{"formula": "ZnMn4N5", "sg": "I4/m", "xc": "PBEsol, harmonic", "softest optical mode frequency at q = 0 in GGA-PBEsol (negative if unstable) [cm⁻¹]": 98, "PBEsol maximum zone-center phonon frequency without the nonanalytic term [cm⁻¹]": 569, "PBEsol-calculated frequency of the lowest-lying cell-doubling phonon (negative for an unstable mode) [cm⁻¹]": 63, "PBEsol minimum phonon frequency ω_min (negative if imaginary, otherwise set to 0) [cm⁻¹]": 0, "maximum phonon frequency (PBEsol) [cm⁻¹]": 603, "average phonon frequency (PBEsol) [cm⁻¹]": 304}